PBEsol ΔSCF on r2SCAN+rVV10 geometries run on hydroxylated m-ZrO2(-111) at a bridging OH coverage of 4.5 nm⁻², surface Zr atom (bonded to 6 O, and to O of the adsorbate; 1.5 Å below the adsorbate-free surface's top heavy atom) beside intact adsorbed tBuCOOH, θ = 0.75 nm⁻² (remark: its lab check passed, but had no case like this; its calibration, in a metal, may not carry over; at best metastable, as a reacted form is lower; less sure for a transition metal in a compound) finished: binding energy E_b of the zirconium 3d5/2 level with respect to the vacuum level of the surface without adsorbates (calibrated to one measured line) = 185.69 eV
PBEsol ΔSCF on r2SCAN+rVV10 geometries run on pristine monoclinic HfO2(-111), Zr atom (in C9H17N2Zr; bonded to 2 N and 5 C, and to 2 O of the surface) of the adsorbed product of the step ZrCp(NMe2)3 → Zr(C5H5)(NMe2)2* + NMe2*, θ = 0.76 nm⁻² (remark: its lab check passed, but had no case like this; its calibration, in a metal, may not carry over; the product may have lower forms; less sure for a transition metal in a compound) finished: binding energy E_b of the zirconium 3d5/2 level with respect to the vacuum level of the surface without adsorbates (calibrated to one measured line) = 186.37 eV
HSE06 ΔSCF on r2SCAN+rVV10 geometries run on hydroxyl-covered β-Ga2O3(010) slab with 5.8 terminal and 5.8 bridging OH per nm² of surface, Zr atom (in C6H18N3Zr; bonded to 3 N, and to 4 O of the surface) of the adsorbed product of the step O-H* + Zr(NMe2)4 → O-Zr(NMe2)3* + HNMe2, θ = 0.73 nm⁻² (remark: its lab check passed, but had no case like this; its calibration, in a metal, may not carry over; the product may have lower forms; less sure for a transition metal in a compound) finished: binding energy E_b of the zirconium 3d5/2 level with respect to the vacuum level of the surface without adsorbates (calibrated to one measured line) = 185.69 eV
HSE06 ΔSCF on r2SCAN+rVV10 geometries run on (101) surface of α-cristobalite SiO2 with a single-silanol density of 4.9 nm⁻², Zr atom (in a molecule with no bond to the surface; bonded to 3 N and 5 C) of intact adsorbed ZrCp(NMe2)3, θ = 0.61 nm⁻² (remark: its lab check passed, but had no case like this; its calibration, in a metal, may not carry over; at best metastable, as a reacted form is lower; less sure for a transition metal in a compound) finished: binding energy E_b of the zirconium 3d5/2 level with respect to the vacuum level of the surface without adsorbates (calibrated to one measured line) = 186.13 eV
PBEsol ΔSCF on r2SCAN+rVV10 geometries run on OH/NH-terminated β-Si3N4(0001) with 6.0 OH nm⁻² and 6.0 NH nm⁻², Zr atom (in C12H33N4Zr; bonded to 4 N, and to O of the surface) of reacted Zr(NEtMe)4 (turned into C12H33N4Zr (with H from the slab, on O)), θ = 0.67 nm⁻² (remark: its lab check passed, but had no case like this; the surface is metastable, as it has a lower form; its calibration, in a metal, may not carry over; other products may be lower; less sure for a transition metal in a compound) finished: binding energy E_b of the zirconium 3d5/2 level with respect to the vacuum level of the surface without adsorbates (calibrated to one measured line) = 185.36 eV